First-principles data

Li on Be's site in MgBeSe2 (space group I-42d) (in the growth that favours it most) was studied in r2SCAN with HSE06 band edges (remark: further charges may be stable), where its energy of defect formation with the Fermi level at the gap centre equals -0.02 eV.
The (0001) surface of BaZn3(BO3)2F2 (space group P-3) (ending in half a plane of Ba over F, from the bulk band edges) was studied in hybrid DFT (HSE06), where its E$_{vac}$ − E$_{VBM}$ equals 6.05 eV.